transition-state theory on rev-vdW-DF2//r2SCAN+rVV10 (no better than guessing on published processes) run on bare Cu(111) versus 4H-SiC(0001), with one H on each top Si atom, initial uptake of methoxo(methyl)bis(methylcyclopentadienyl)hafnium with no inhibitor, precursor at 10 Pa (remark: this method missed its lab check on sticking probabilities; first steps on ideal surfaces, not a film's selectivity; the limits are for a further step that takes 1 s or no time; this approach missed its lab check on selectivity; uptake on Cu(111) may be too high; uptake on H-terminated SiC may be too low) finished: lower limit of log10 of the uptake rate on Cu(111) over that on H-terminated SiC (150 °C) = 15.7, lower limit of log10 of the uptake rate on Cu(111) over that on H-terminated SiC (250 °C) = 12.5, lower limit of log10 of the uptake rate on Cu(111) over that on H-terminated SiC (350 °C) = 10.4, upper limit of log10 of the uptake rate on Cu(111) over that on H-terminated SiC (150 °C) = 23.9, upper limit of log10 of the uptake rate on Cu(111) over that on H-terminated SiC (250 °C) = 19.2, upper limit of log10 of the uptake rate on Cu(111) over that on H-terminated SiC (350 °C) = 16.0